Computed values

(110)-oriented half-Heusler MgCuBi surface / RPBE / adsorption energy of OH calculated with the RPBE functional: -0.94 eV / chlorine adsorption energy calculated with the RPBE functional: -1.52 eV / ΔE_Cl* − ΔE_OH* from RPBE: -0.583 eV
Ti₃Nb₂MoB₄ (Amm2, #38) / RPBE (remark: −2.01 eV and −2.18 eV on other faces) / adsorption energy of OH calculated with the RPBE functional: -2.478 eV
NaSr₂ (I4/mmm, #139) / RPBE (remark: −2.11 eV on another face) / adsorption energy of OH calculated with the RPBE functional: -1.88 eV
TiCuSn (P63mc), (0001) surface / RPBE / adsorption energy of OH calculated with the RPBE functional: -1.75 eV / chlorine adsorption energy calculated with the RPBE functional: -2.38 eV / ΔE_Cl* − ΔE_OH* from RPBE: -0.631 eV
HfTa5C5 (Cm), (131) surface, slab: large / RPBE / adsorption energy of OH calculated with the RPBE functional: -0.84 eV
(10-14)-oriented ScZrN₂ surface (R-3m, #166), slab: large / RPBE / adsorption energy of OH calculated with the RPBE functional: -1.027 eV
pentatungsten trisilicide (W₅Si₃) (I4/mcm, #140), (110) facet, slab: large / RPBE / adsorption energy of OH calculated with the RPBE functional: -1.044 eV
(012)-oriented FeCo₃B₄ surface (Pm, #6), slab: large / RPBE / adsorption energy of OH calculated with the RPBE functional: -0.33 eV
(11-3)-oriented ScNi₃As₂ surface (C2/m, #12) / RPBE / adsorption energy of OH calculated with the RPBE functional: -0.82 eV / chlorine adsorption energy calculated with the RPBE functional: -1.43 eV / ΔE_Cl* − ΔE_OH* from RPBE: -0.617 eV
(100)-oriented Zr₂Al₃ surface (Fdd2, #43), slab: large / RPBE / adsorption energy of OH calculated with the RPBE functional: -1.366 eV
(0001)-oriented SbTe surface (P-3m1, #164) / RPBE / adsorption energy of OH calculated with the RPBE functional: 1.34 eV
(110)-oriented γ-titanium aluminide surface (P4/mmm, #123) / RPBE / adsorption energy of OH calculated with the RPBE functional: -0.96 eV / chlorine adsorption energy calculated with the RPBE functional: -1.46 eV / ΔE_Cl* − ΔE_OH* from RPBE: -0.505 eV
(201)-oriented NbAu₃ surface (Pmmn, #59), slab: large / RPBE / adsorption energy of OH calculated with the RPBE functional: -0.87 eV / adsorption energy of OOH calculated with the RPBE functional: 2.60 eV / DFT-RPBE adsorption energy of OH relative to that of OOH: -3.471 eV